First-principles data

When BaSrSnSe₄(010) surface (Ama2, #40) (terminated by a half-occupied layer of Ba over Se) is calculated with r²SCAN+rVV10, the vertical relaxation of surface barium (negative towards the centre of the slab) is -0.45 Å.
When HfZrMnRh(100) surface (P4mm, #99) (terminated by a half-occupied layer of HfZr over MnRh) is calculated with r²SCAN, the vertical relaxation of surface hafnium (negative towards the centre of the slab) is -0.17 Å and the vertical relaxation of surface zirconium (negative towards the centre of the slab) is -0.14 Å.